{"compound": "a shorted capacitor of polar (Pca21) Hf0.5Zr0.5O2 (111) between Ru(0001) electrodes", "system": "6 cation planes thick, ordered alloy, hcp Ru strained to fit the film, abrupt single-domain model, polarization counted from cubic fluorite, polarized from bottom to top, with one added O atom just under cation plane 3 from the bottom (by its place in the cubic fluorite), one per 45 Å², neutral cell", "method": "r2SCAN+rVV10", "remark": "not checked against measurements; the defect may be spread over several sites", "nearest Zr neighbor distance of the added O, relaxed geometry [angstrom]": 2.25, "distance from the added O to the nearest O (after relaxation) [Å]": 2.50, "nearest Hf neighbor distance of the added O, relaxed geometry [angstrom]": 2.02}